{"formula": "Ni7Ag", "sg": "Fm-3m", "xc": "r²SCAN", "formation energy [eV per atom]": 0.18}
{"formula": "BePb3Sn2Te6", "sg": "C2/m", "xc": "r²SCAN", "formation energy [eV per atom]": -0.28}
{"formula": "ScInS2", "sg": "R-3m", "xc": "LDA", "formation energy [eV per atom]": -1.44}
{"formula": "V3MoO6", "sg": "R3", "xc": "HSE", "remark": "doubtful: it includes the strain energy of another functional's geometry", "formation energy [eV per atom]": -2.51}
{"formula": "YPdIn", "sg": "P-62m", "xc": "r²SCAN+D3(BJ)", "formation energy [eV per atom]": -0.93}
{"formula": "TiNiCu", "sg": "Cmcm", "xc": "GGA-PBEsol", "formation energy [eV per atom]": -0.26}
{"formula": "BaPtCu", "sg": "P-6m2", "xc": "GGA-PBEsol", "formation energy [eV per atom]": -0.39}
{"formula": "IrCu", "sg": "Pm-3m", "xc": "HSE", "formation energy [eV per atom]": 0.43}
{"formula": "Hf5InPt4", "sg": "C2/m", "xc": "GGA-PBEsol", "formation energy [eV per atom]": -0.72}
{"formula": "Ta4Mo3", "sg": "P6/mmm", "xc": "SevenNet-l3i5 (machine-learned potential)", "formation energy [eV per atom]": -0.12}
{"formula": "BaSrCuGe", "sg": "R3m", "xc": "r²SCAN", "formation energy [eV per atom]": -0.41}
{"formula": "BaCdMgTe3", "sg": "Cmcm", "xc": "PET-MAD-S 1.6 (machine-learned potential)", "formation energy [eV per atom]": -1.18}